DFT (PBEsol) predicts that interstitial Ga in low quartz (SiO2) (minimum-energy geometry along the jump path) (remark: not checked against measurements) has a relaxation volume (charge +1, Fermi level at the valence band top) of 29.5 Å³ and a relaxation volume (charge +1, Fermi level at the conduction band bottom) of 42.1 Å³. r2SCAN meta-GGA gives a Zn atom (bonded to 4 O at 1.88 to 2.04 Å) in amorphous In-Ga-Zn oxide (In:Ga:Zn = 2:1:2) (defect-free, quenched sample 2) (remark: such values missed their lab check; a learned potential made the glass) a quadrupole coupling C_Q of ⁶⁷Zn of -22.2 MHz and a field-gradient asymmetry η of 0.62.